{"compound": "pristine Cu(111) against a methylated amorphous SiO₂ model of SiOCH bearing 2.8 Si-CH₃ and 1.4 OH groups per nm²", "system": "initial uptake of RuO4 after the inhibitor pyrrole (100 Pa; a full layer wherever it stays), precursor pressure of 10 Pa", "method": "transition-state theory on rev-vdW-DF2//r2SCAN+rVV10 (no better than guessing on published processes)", "remark": "this method missed its lab check on sticking probabilities; first steps on ideal surfaces, not a film's selectivity; one patch of a glass that a learned potential made; the slab may have a lower form; this approach missed its lab check on selectivity; uptake on Cu(111) is rough; uptake on SiOCH may be too low", "log10[uptake rate on Cu(111) / uptake rate on SiOCH] at 150 °C": 13.8, "log10[uptake rate on Cu(111) / uptake rate on SiOCH] at 250 °C": 11.9, "log10[uptake rate on Cu(111) / uptake rate on SiOCH] at 350 °C": 10.6}